First-principles data

* indium phosphide (InP), vacancy-phosphorus pair (Va_In–P_In), charge 0, spin 1/2, about Cs symmetry, nucleus: P with 4 In at 2.56 to 2.58 Å, 4.07 Å from the atom with the most spin, mean of 2 alike: PBEsol on HSE06 geometries (remark: a lower, rearranged state exists; the isotropic part lacks core polarization; in a test radical the isotropic part was over 25% off the all-electron value) ³¹P isotropic hyperfine interaction a_iso 30.3 MHz, ³¹P anisotropic hyperfine coupling constant b (A∥ = a + 2b) 16.7 MHz
* gallium phosphide (GaP), hydrogen-cadmium pair (H_i–Cd_Ga), charge -1, spin 1/2, about C3v symmetry, nucleus: P with 1 H at 1.51 Å, 3 Ga at 2.35 to 2.36 Å and 1 Cd at 2.68 Å, 1.51 Å from the atom with the most spin: PBEsol on HSE06 geometries (remark: this charge is never the stable one; the isotropic part lacks core polarization; in a test radical the isotropic part was over 25% off the all-electron value) ³¹P isotropic hyperfine interaction a_iso -11.3 MHz, ³¹P anisotropic hyperfine coupling constant b (A∥ = a + 2b) 10.9 MHz